hybrid DFT (HSE06) predicts that the magnesium interstitial (Mg<sub>i</sub>) in C in Fd-3m (uncharged) (remark: from a small supercell, whose images affect the defect strongly) has a nearest-neighbor Mg–C distance of 1.70 angstrom, a radial force constant of the shortest Mg–C pair of 33.7 eV/Å², an interatomic distance r_Mg–C (2nd nearest C) of 1.73 angstrom, a Mg–C stretching force constant for the 2nd nearest C atom of 31.7 eV/Å², a distance between Mg and its 3rd closest C neighbor of 1.79 angstrom and a Mg–C bond-stretching force constant k (3rd closest C atom) of 25.6 eV/Å².